[DFT (PBEsol)] tetragonal ZnPrLaCa (space group I4/mmm) (remark: doubtful): lattice parameter c = 17.09 Å